Crystal & System & Theory & Remark & Result \\
\hline
gas-phase DI channel e⁻ + HfClBr$_2$ → 2e⁻ + HfClBr⁺ + Br & - & ωB97M-V//ωB97X-D3(BJ) & not checked against measurements & thermochemical threshold E$_{th}$(0 K) 11.89 eV \\
GaN(0001) with H background coverage around the reaction site & reaction NH3(g) + CH3* → NH2* + CH4(g) (exchange with a surface group; the molecule's H atom bonds to the surface group's C atom, and the rest of the molecule stays on the surface) at a surface In atom next to Ga, θ(H) = 3/4, H adsorbed on a neighbouring Ga atom, in-plane cell area 1.05 nm² & transition-state theory on RPBE//r2SCAN+rVV10 & not checked against measurements & log10 of the gas-surface reaction rate in s⁻¹ per free site at a reactant gas pressure of 1 Torr and 700 °C -0.4; log10 of the gas-surface reaction rate in s⁻¹ per free site at a reactant gas pressure of 1 Torr and 900 °C 0.1; log10 of the gas-surface reaction rate in s⁻¹ per free site at a reactant gas pressure of 1 Torr and 1100 °C 0.4; base-10 logarithm of the rate constant (s⁻¹) at 700 °C, with the adsorbed state as the initial state 5.9; base-10 logarithm of the rate constant (s⁻¹) at 900 °C, with the adsorbed state as the initial state 7.1; base-10 logarithm of the rate constant (s⁻¹) at 1100 °C, with the adsorbed state as the initial state 8.0 \\